Simulation summary

When gas-phase ligand exchange between SiH(CH3)3 and SiCl(CH3)3 to form SiHCl(CH3)2 and Si(CH3)4 is calculated with PW6B95-D3(BJ)//ωB97X-D3(BJ) (remark: not checked against measurements), the H(TS) − ΣH(isolated starting reactants) at 298 K for step 2 of 2 on the singlet path is 213.9 kJ/mol.
We ran PBEsol ΔSCF on r2SCAN+rVV10 geometries on a Mo atom (in C5MoO5; bonded to 5 C and O, and to 3 Ni of the surface) of reacted Mo(CO)6 (split into C5MoO5 (on Ni) and CO (on Ni)) on clean Ni(111) surface (at a coverage of 1.20/nm²) (remark: not checked against measurements; other products may be lower; less sure for a transition metal in a compound) and found that its vacuum-referenced Mo 3d5/2 binding-energy shift from Mo bonded to 6 C in gas-phase molybdenum hexacarbonyl (using the adsorbate-free surface's work function) is -1.86 eV.
When Cd on Si's site in alpha-quartz SiO2 (space group P3221) (charge -1, spin 1/2, about C1 symmetry, nucleus: O with 1 Si at 1.66 Å and 1 Cd at 2.40 Å, with the most spin) is calculated with PBEsol on HSE06 geometries, the isotropic ¹⁷O hyperfine constant A_iso is -17.8 MHz, the electron–nuclear dipolar coupling constant T for ¹⁷O (A∥ = A_iso + 2T) is -88.3 MHz, the ¹⁷O CQ is -8.83 MHz and the atomic spin population (Voronoi partitioning) is 0.613 electrons.
We ran r2SCAN molecular dynamics on the recoil ejection of N from the surface of initially bare cubic TaN(100), then modified (added O: 5.2 per nm²) (one trajectory with 10.39 eV imparted along the outward normal to N lying 0.81 Å below the uppermost atom and held to the surface by 3 N-Ta bonds, 0.77 nm² surface cell at 0 K) and found that its out-of-plane kinetic energy of the nitrogen atom at 4.62 fs is 8.80 eV, its out-of-plane kinetic energy of the nitrogen atom at 9.91 fs is 5.86 eV, its out-of-plane kinetic energy of the nitrogen atom at 15.34 fs is 3.86 eV, its out-of-plane kinetic energy of the nitrogen atom at 23.05 fs is 2.63 eV, its out-of-plane kinetic energy of the nitrogen atom at 33.39 fs is 1.67 eV and its out-of-plane kinetic energy of the nitrogen atom at 43.34 fs is 1.17 eV.